Simulation summary

Within r2SCAN, amorphous In42Si28Al15Sn15 oxide (remark: a learned potential made the glass) is found to have a static dielectric constant ε0 of 11.2.